We ran r2SCAN+rVV10 on C6H5CuN4O2S in P21/c and found that its N 2p PDOS per atom integrated over occupied states is 3.2, its band center ε_2p − E_VBM of occupied N states is -6.47 eV, its H 1s PDOS per atom integrated over occupied states is 0.5, its band center ε_1s − E_VBM of occupied H states is -7.81 eV, its S 3p PDOS per atom integrated over occupied states is 4.3 and its band center ε_3p − E_VBM of occupied S states is -4.14 eV.
When ZrRhPtIn in I-4m2 is calculated with r2SCAN, the Zr 4d PDOS per atom integrated over occupied states is 2.9, the DOS-weighted average of E − EF over occupied Zr 4d states is -3.23 eV, the Rh 4d PDOS per atom integrated over occupied states is 8.4, the DOS-weighted average of E − EF over occupied Rh 4d states is -2.83 eV, the Pt 5d PDOS per atom integrated over occupied states is 8.9 and the DOS-weighted average of E − EF over occupied Pt 5d states is -4.14 eV.
We ran r2SCAN on Ta4Co4Si7 in I4/mmm and found that its Ta 5d PDOS per atom integrated over occupied states is 4.3, its DOS-weighted average of E − EF over occupied Ta 5d states is -3.09 eV, its Co 3d PDOS per atom integrated over occupied states is 8.1, its DOS-weighted average of E − EF over occupied Co 3d states is -2.45 eV, its Si 3p PDOS per atom integrated over occupied states is 2.9 and its DOS-weighted average of E − EF over occupied Si 3p states is -4.85 eV.
We ran r2SCAN+rVV10 on UOBr in R-3m and found that its Br 4p PDOS per atom integrated over occupied states is 5.2 and its DOS-weighted average of E − EF over occupied Br 4p states is -4.20 eV.